Simulation summary

formula; space group; functional; result
Ba6SrCa2; Fmmm; DFT-r2SCAN; "Ba 5d PDOS at EF (states/eV/Ba atom) 0.74; Sr 4d PDOS at EF (states/eV/Sr atom) 0.54; Ca 3d PDOS at EF (states/eV/Ca atom) 0.37"
Y3Zn2Si4; C2/m; DFT-r2SCAN; ρλ figure of merit along the worst transport axis 30.2 ×10⁻¹⁶ Ω m²
K4La3InO8; R-3m; DFT-HSE06; calculated energy gap 3.72 eV
ZrAgAuZn; F-43m; DFT-r2SCAN; "C11 146 GPa; C12 124 GPa; C44 57.7 GPa"
Li4PbCrO6; C2; DFT-r2SCAN; "electron m* (∥ b) 14 m₀; conduction-band effective mass 7° off the bc-plane normal 45 m₀"
LiCoP2O7; P21; r2SCAN+U; a-axis hole effective mass 2.8 m₀
Ca3Au4Ge2; C2/m; DFT-r2SCAN; "C11 104 GPa; C12 61.7 GPa; C13 49.7 GPa; C22 142 GPa; C23 55.3 GPa; C33 94.6 GPa"
FeRh2Pt; Pmm2; DFT-r2SCAN; "site-resolved magnetic moment (Fe) 3.36 Bohr magnetons; site-resolved magnetic moment (Pt) 0.26 Bohr magnetons"